Calculated properties

At the PBEsol + Landauer transport level, substitutional P on Al sites at the Σ5 (210)[001] STGB in L1₂ Al₃Sc (2.68 solute atoms per nm²) (remark: the same calculation in r2SCAN missed its lab check on pure metals' clean boundaries; may not be converged) shows a specific resistance added to the clean boundary's of 0.47 fΩ m², a specific resistance of 1.95 fΩ m², a mean electron reflection probability of 53.0 % and a Landauer conductance per area of 0.2717 ×10¹⁵ S/m².
At the PBEsol level, the band of the O-H stretch of hydrogen-bonded OH bonded to two Hf (the lower in wavenumber of 2 such; one mode per cell) at the reacting site before the step (O)2HfCl2* + H2O → (O)2HfCl(OH)* + HCl (earlier: HfCl4 binds at O-H and loses Cl as HCl, then the grafted group loses Cl as HCl to another O-H) on hydroxylated (1̄11)-oriented monoclinic HfO₂ surface with 2.3 × 10¹⁴ terminal and 2.3 × 10¹⁴ bridging OH per cm² (1.3 nm² cell) (remark: not checked against measurements; rough, from few k-points) shows an infrared intensity (per cell, summed over both in-plane directions) of 2600 km/mol.
At the ωB97M-V//ωB97X-D3(BJ) level, the gas-phase dissociative electron attachment e⁻ + Al(OEt) → Al⁻ + OEt (remark: not checked against measurements; a structure keeps a stray imaginary mode) shows a thermochemical threshold energy at 0 K of 4.72 eV.
According to r2SCAN on r2SCAN+rVV10 geometries, one triplet O2 molecule in H-containing amorphous SiBCN (8 at.% H, simulated as Si₂₈B₂₄N₅₄C₈H₁₀) (at one cell's bottleneck, in a ring of 5 Si, 4 B, 1 C and 8 N atoms, centred 1.67 Å from the nearest atom of the undisturbed glass, closest contact O to H 1.85 Å) (remark: not checked against measurements; the glass is a bond-switching model; the search can miss sites where the gas takes an electron or reacts; for the intact gas, which may also react with the glass; another electronic state may be lower) has a barrier to permeation (highest point of the easiest path through the glass, relative to the free gas) of 0.56 eV and a barrier to diffusion (highest point of the easiest path through the glass, relative to the lowest site) of 0.68 eV.
According to ωB97M-V//ωB97X-D3(BJ), the loss of CF₃ from C₂F₅I to give CF₂I in the gas phase (parent molecule: pentafluoroiodoethane) (remark: not checked against measurements) has a bond dissociation energy at 0 K of 3.93 eV.
At the scalar-relativistic r2SCAN level, an isolated pair of neutral Ni and In atoms (lowest electronic state found) shows a highest occupied orbital energy (0.7 Å apart) of -4.81 eV, a highest occupied orbital energy (0.8 Å apart) of -5.53 eV, a highest occupied orbital energy (0.9 Å apart) of -5.80 eV, a highest occupied orbital energy (1 Å apart) of -5.73 eV, a highest occupied orbital energy (1.1 Å apart) of -5.18 eV and a highest occupied orbital energy (1.2 Å apart) of -4.09 eV.
According to HSE06, interstitial O in a stack of monoclinic ZrO₂(010) between TiN(001) electrodes with 5.5 extra O per nm² (4.3 Å from the electrode's outer plane at interface 1, in the monoclinic ZrO2, 9.2×10¹³ per cm²) (remark: one site in one model; the defect moves or rebonds away from this site; includes a wider rearrangement of the stack; only its sign was checked against measurements) has a shift of the electron barrier (positive if the effective work function rises) of 0.11 eV.
According to r²SCAN, a free-standing (100) slab, 1.02 nm thick, of RuSi (space group Pm3̄m, #221) (7 atomic layers, both faces Si-terminated) (remark: magnetic here, unlike the bulk, perhaps spuriously; functionals differ widely on its moments) has a density of states at the Fermi level of 0.307 states/(eV atom).
At the r2SCAN+rVV10 level, Ba-doped, O-deficient anatase TiO₂ (1 Ba_Ti + 1 V_O in 8 f.u.) (lowest arrangement found, stress-free, space group Cm) (remark: not checked against measurements; the anatase cell is probably only metastable; the anatase cell is partly reconstructed; functionals give different space groups) shows an effective coordination number of Ba of 6.9, a largest displacement of Ba from its ideal site of 1.22 Å and a largest displacement of O from its ideal site of 1.00 Å.
According to PBE0-D3(BJ)//ωB97X-D3(BJ), the dissociative attachment process e + CoHCl → H + CoCl⁻ in the gas phase (remark: not checked against measurements) has a thermochemical threshold energy at 0 K of 1.19 eV.
According to HSE06, Mg_Al in corundum (Al₂O₃) (in its lowest form at each charge) (remark: not checked against measurements) has a transition level above valence band (0/-1) of 0.69 eV, a pressure coefficient of the transition level's height above the valence band (0/-1) of -5 meV/GPa and a pressure coefficient of the transition level's depth below the conduction band (0/-1) of 56 meV/GPa. In the lab, Al2O3 (sapphire, R-3c) shows a defect level above the valence band of 0.7 eV (single crystal, for Mg, 220 to 300 K, acceptor, thermal energy to free trapped hole, compensated crystals after UV excitation, thermal recombination kinetics).
According to a collision-limit estimate on CCSD(T)//PBE0-D3(BJ), the gas-phase reaction W(CO)5(NH3) → W(CO)4(NH3) + CO (remark: not checked against measurements) has a log10 of an upper bound on the high-pressure rate constant in s⁻¹ (200 °C) of 1.0, a log10 of an upper bound on the high-pressure rate constant in s⁻¹ (300 °C) of 4.2 and a log10 of an upper bound on the high-pressure rate constant in s⁻¹ (400 °C) of 6.4.